We ran DFT-r2SCAN on KGeBiI₆ (#149) and found that its electron effective mass m* is 0.56 m₀.
We ran r²SCAN+rVV10 on K₂CdSiTe₄ (#42) (+1.5% equibiaxial strain in (010)) and found that its electron effective mass m* is 0.58 m₀.
We ran vdW-DF3-opt1 on Ba₂AlTaO₆ (#225) and found that its electron effective mass m* is 0.87 m₀.
We ran DFT-PBEsol on sinoite (Si₂N₂O) (applied [100]–[010] shear of +3.6%) and found that its electron effective mass m* is 0.46 m₀.
When ordered Ga₀.₂₅Al₀.₇₅P₀.₅Sb₀.₅ (#38) is calculated with DFT-PBEsol, the electron effective mass m* is 0.13 m₀.
When LiKSO₄ (#82) is calculated with TASK, the electron effective mass m* is 0.70 m₀.
When Fe₂Te₃O₁₂ (#14) is calculated with DFT-r2SCAN (remark: not the ground state), the electron effective mass m* is 1.69 m₀.
When thortveitite-type In₂Si₂O₇ (-3% equibiaxial strain in (010)) is calculated with DFT-r2SCAN, the electron effective mass m* is 0.38 m₀.
When XeF2 (I4/mmm) (-1.5% uniaxial strain along [001]) is calculated with rVV10, the electron effective mass m* is 1.05 m₀.
When La₂YCu₃O₆ (#12) (-1.5% equibiaxial strain in (001)) is calculated with DFT-r2SCAN (remark: doubtful), the electron effective mass m* is 0.70 m₀.
When Hf₂SnSSe₅ (#156) is calculated with r²SCAN+rVV10, the electron effective mass m* is 0.44 m₀.
When InAl4As4Sb (I-4m2) is calculated with DFT-r2SCAN, the electron effective mass m* is 0.14 m₀.
When ordered YSc₀.₅Ga₀.₅N₂ (#5) is calculated with DFT-r2SCAN, the electron effective mass m* is 0.28 m₀.
We ran rev-vdW-DF2 on Cs₂NaNF₆ (#225) (at p = 6 GPa) and found that its electron effective mass m* is 1.51 m₀.
When delafossite InAgO2 (R-3m) (+3.38% shear strain between [1-100] and [11-20]) is calculated with SCAN, the electron effective mass m* is 0.31 m₀.
When Ga₂Se₂Te (#109) (-0.5% equibiaxial strain in (100)) is calculated with DFT-HSE06 (remark: doubtful), the electron effective mass m* is 0.39 m₀.
When C2N4O4S3 (C2/c) (at 4.5 GPa) is calculated with SCAN+rVV10, the electron effective mass m* is 2.25 m₀.
We ran r²SCAN+rVV10 on ordered K₀.₇₅Na₀.₂₅NbO₃ (#229) (remark: doubtful) and found that its electron effective mass m* is 0.41 m₀.
When NaInCr2O8 (C2/m) is calculated with DFT-PBEsol, the electron effective mass m* is 2.16 m₀.
When Li2SnGeS4 (Cm) (-1% biaxial strain in the (100) plane) is calculated with DFT-PBEsol, the electron effective mass m* is 0.40 m₀.
When Rb₂HfCl₄Br₂ (#12) (at the lattice parameters of Cs₂HfCl₄Br₂) is calculated with DFT-HSE06 (remark: doubtful), the electron effective mass m* is 1.96 m₀.
We ran DFT-r2SCAN on InAl4AsSb4 (I-4) (at 1 GPa) and found that its electron effective mass m* is 0.30 m₀.
We ran DFT-PBEsol on LiAgSO₄ (#82) and found that its electron effective mass m* is 0.61 m₀.
When Pb₂ScNbO₆ (#12) is calculated with DFT-PBEsol (remark: doubtful), the electron effective mass m* is 0.32 m₀.
We ran DFT (LDA) on C14H8N2Se3 (Pca21) (at 8 GPa) and found that its electron effective mass m* is 1.83 m₀.
When ordered MgAs₀.₅P₃.₅ (#1) is calculated with DFT-PBEsol (remark: doubtful: the gap is so narrow that the bands may be inverted), the electron effective mass m* is 0.37 m₀.
We ran mTASK on B₂S₂O₉ (#5) and found that its electron effective mass m* is 0.92 m₀.
When ordered MnClBr₀.₅I₀.₅ (#160) (+1% [0001] uniaxial strain, lateral dimensions fixed) is calculated with rev-vdW-DF2, the electron effective mass m* is 2.11 m₀.
We ran mBJ on Pb2YNbO6 (C2/m) and found that its electron effective mass m* is 1.00 m₀.
We ran rVV10 on C₂H₆O₆ (#14) (remark: doubtful) and found that its electron effective mass m* is 3.86 m₀.
We ran DFT-PBEsol on YSc2In2N5 (R3m) and found that its electron effective mass m* is 0.54 m₀.
When KAsH₄ (#5) is calculated with DFT-HSE06, the electron effective mass m* is 0.55 m₀.